Computed values

| compound | symmetry | system | theory | remark | result |
|---|---|---|---|---|---|
| amorphous In-Ga oxide (In:Ga = 1:2) | - | O atom (bonded to 2 In and 1 Ga; 3.90 Å from the defect) at interstitial H (charge -1; as a hydroxyl; nearest metals In at 2.6 Å, In at 2.8 Å, Ga at 2.9 Å, Ga at 3.0 Å and Ga at 3.4 Å) | HSE06 on r2SCAN geometries | such values missed their lab check; a learned potential made the glass; metals trap two of the electrons, and in HSE06 such forms are almost never as stable as charge +1 | quadrupole coupling C_Q of ¹⁷O 5.95 MHz |
| the reaction Ru(C2H5)(CO)* → Ru(CO)* + C2H5* on Ru(10-15) | - | - | harmonic transition-state theory on rev-vdW-DF2 | this method missed its lab check on barriers | log10 of the forward rate constant in s⁻¹ (200 °C) 8.9; log10 of the forward rate constant in s⁻¹ (300 °C) 9.5; log10 of the forward rate constant in s⁻¹ (400 °C) 10.0; log10 of the backward rate constant in s⁻¹ (300 °C, per site at unit coverages) 8.2 |
| surface-fluorinated wurtzite ZnO(10-10), θ(F) = 11.9 nm⁻² | - | reaction ZnI* + F* → Zn vacancy + ZnFI(g) at a top Zn atom (originally bonded to 4 F and 1 O), 1.34 nm² surface cell | rev-vdW-DF2//r2SCAN+rVV10 | not checked against measurements; the surface is metastable, as it has a lower form | desorption energy of the etch product 2.18 eV |
| monoclinic HfO2 | P21/c | F on O's site, charge -1, on the O site with 3 Hf at 2.04 to 2.14 Å | r²SCAN | such values missed their lab check, which had only other elements; the frozen core may make Hf's shifts 10 to 20% too large | initial-state Hf 4f binding-energy shift from the perfect crystal (one atom 4.8 Å from the defect's centre) -0.55 eV; initial-state Hf 4f binding-energy shift from the perfect crystal (one atom 5.3 Å from the defect's centre) -0.78 eV |
| monoclinic ZrO2 | P21/c | interstitial F next to interstitial H, charge 0, atom: Zr with 7 O at 2.06 to 2.37 Å and 1 F at 2.35 Å, 2.4 Å from the defect | r²SCAN | - | Bader charge of Zr (ground state) 2.68 e; change in the Bader charge of Zr (from the perfect crystal) 0.02 e |
| amorphous SiO2 network | - | one CO molecule | transition-state theory on r2SCAN+rVV10 | not checked against measurements; a learned potential made the glass; uncertain by an order of magnitude or more; a real film may be far more permeable | log10 of the permeability in mol/(m s Pa) (dilute gas, 25 °C, median over 5 cells) -28.1; log10 of the permeability in mol/(m s Pa) (dilute gas, 200 °C, median over 5 cells) -23.5; log10 of the permeability in mol/(m s Pa) (dilute gas, 400 °C, median over 5 cells) -21.1; log10 of the permeability in mol/(m s Pa) (dilute gas, 900 °C, median over 5 cells) -18.5 |
| Si(001) 2×1 surface without co-adsorbates | - | reaction C2H5* → H* + C2H4(g) (β-hydride elimination; the group's β H atom goes to a surface Si atom that is two bonds from its site) at the two atoms of one dimer (Si-C2H5 and Si-H), 2.36 nm² surface cell | r2SCAN+rVV10 | a state with two lone dangling bonds may have a lower, spin-polarized form | zero-point correction to the reaction energy (to the separated products) -0.18 eV |
| amorphous InGaZnO4 (cooled at 270 K/ps) | - | O atom (bonded to 2 In and 2 Zn; 3.41 Å from the defect) at interstitial H (charge +1; as a hydroxyl; nearest metals Zn at 2.5 Å, In at 2.8 Å, In at 2.8 Å, Ga at 3.0 Å and In at 3.1 Å) | LAK on r2SCAN geometries | such values missed their lab check; a learned potential made the glass | quadrupole coupling C_Q of ¹⁷O 2.60 MHz |
| c-boron nitride | - | B vacancy (VB), charge -1, spin 1, about Cs symmetry, nucleus: B with 4 N at 1.49 to 1.58 Å, 3.06 Å from the atom with the most spin | r2SCAN on HSE06 geometries | - | quadrupole coupling eQVzz/h of ¹¹B -0.94 MHz; net spin on the atom (in its Voronoi cell) -0.006 electrons |
| reaction MoOF4(g) + 3 HCOOH(g) → Mo(s) + 3 CO2(g) + H2O(g) + 4 HF(g) | - | - | optB88-vdW//rev-vdW-DF2 | this method missed its lab check, putting depositions too far uphill | electronic reaction energy 1.55 eV; reaction free energy with each gas at 1 bar (200 °C) -1.01 eV; reaction free energy with each gas at 1 bar (300 °C) -1.51 eV; reaction free energy with each gas at 1 bar (400 °C) -2.02 eV |
| the reaction Al(CH3CH(CH2)CH3)2(Cp)* → Al(CH3CH(CH2)CH3)2* + (Cp)* on Al-terminated θ-CuAl2(001) | - | - | rev-vdW-DF2 | this method puts whole depositions too far uphill | reaction energy (each species adsorbed separately) -0.34 eV |
| gas-phase reaction P(NEtMe)3 → P(NHMe)(NEtMe)2 + C2H4 | - | - | CCSD(T)//PBE0-D3(BJ) | not checked against measurements | activation enthalpy at 298 K (one step) 271.0 kJ/mol |